Computed values

Compound; Space group; Functional; Maximum zone-centre vibrational frequency of the computational cell [cm-1]
Ge1 Hf1 N8 Si4; I-4; GFN1-xTB (tight binding); 855.2
Cl1 I5 Rb2 Sn1; I4mm; PBE; 243.4